First-principles data

| Crystal | Space group | System | Theory | Remark | Energy of substitution [eV] |
|---|---|---|---|---|---|
| InAl4PAs4 | Imm2 | Ga_Al (site 2 of 4), 1/20 substitution | HSE | doubtful: it includes the strain energy of another functional's geometry | 0.4 |